DFT results

* Hg₂Nb₅Te₂ (I4/mmm, tetragonal), (001)-oriented surface, a different cut: r2SCAN+rVV10 work function Φ 4.30 eV
* PbCoWTa (P4/nmm, tetragonal), (001)-oriented surface: r2SCAN meta-GGA work function Φ 4.43 eV